Simulation summary

AuCuZn₂ intermetallic in Pmmn, -2.4% equibiaxial strain in (001) by r2SCAN (remark: without LO-TO splitting) => maximum zone-center phonon frequency (no LO-TO splitting) 217 cm-1
Ga2Si2Se7 in C2/m by SevenNet-0 (machine-learned potential) (remark: without LO-TO splitting) => maximum zone-center phonon frequency (no LO-TO splitting) 374 cm-1